crystal, system, method, remark, reaction energy (electronic) [eV], Gibbs free energy of reaction at 200 °C and 1 bar partial pressure of each gas [eV], Gibbs free energy of reaction at 300 °C and 1 bar partial pressure of each gas [eV], Gibbs free energy of reaction at 400 °C and 1 bar partial pressure of each gas [eV]
reaction Ru(acac)2(CO)2(g) + 3 AlH3(N(CH3)3)(g) → Ru(s) + 3 AlH2(acac)(g) + 3/2 N(CH3)3(g) + 3/2 HCN(g) + 4 H2(g), acac: acetylacetonate, rev-vdW-DF2, "this method missed its lab check, putting depositions too far uphill", -0.77, -5.57, -6.39, -7.23
reaction Rh(hfac)(CO)2(g) + 11/2 H2(g) → Rh(s) + CF3CHO(g) + 3 CO(g) + 2 CH4(g) + 3 HF(g), hfac: hexafluoroacetylacetonate, RPBE//rev-vdW-DF2, "this method missed its lab check, putting depositions too far uphill", -2.06, -3.99, -4.50, -4.99
"Mo(PF3)6/H2O2 process for Mo, Mo(PF3)6(g) + 6 H2O2(g) → Mo(s) + 6 POF3(g) + 6 H2O(g)", -, rev-vdW-DF2, "this method missed its lab check, putting depositions too far uphill", -19.65, -23.13, -23.80, -24.44
reaction Ir(EtCp)(chd)(g) + 9/4 CH3OH(g) → Ir(s) + 13/2 C2H4(g) + 9/4 CO(g), "chd: 1,3-cyclohexadiene", RPBE//rev-vdW-DF2, "this method missed its lab check, putting depositions too far uphill", 3.11, -1.86, -2.78, -3.69